Computed values

crystal; symmetry; functional; Ag2CdSnS2Se2–Cu2CdSnS2Se2 mixing energy (C2 endmembers as reference) [meV/atom]
triclinic CuAgCdSnS2Se2; P1, #1; HSE06 hybrid DFT; 1.184